1. stack of monoclinic HfO2(010) between TiN(001) electrodes with 7.5 more O per nm², at interface 1: DFT-PBEsol (remark: one small model of the interface; the same calculation in HSE06 failed its lab check on electron barriers) hole Schottky barrier height at the metal/oxide interface 2.30 eV
2. stack of monoclinic HfO2(010) between Mo(110) electrodes with 5.6 more O per nm², at interface 2: LAK (remark: one small model of the interface; the same calculation in HSE06 failed its lab check on electron barriers) hole Schottky barrier height at the metal/oxide interface 3.45 eV